Computed values

AlN (wurtzite), Mg content 8.33% and Zr content 8.33% of cation sites, (0001) film, -1% biaxial strain, one Al40Mg4Zr4N48 SQS by r2SCAN (remark: not checked against measurements) -> cell parameter a 3.146 angstrom, unit-cell dimension along the c axis 5.049 angstrom
wurtzite AlN with 25% Sc on the cation sublattice, (0001) film, +1% biaxial strain, one Al36Sc12N48 SQS by r2SCAN+rVV10 (remark: not checked against measurements) -> cell parameter a 3.252 angstrom, unit-cell dimension along the c axis 4.943 angstrom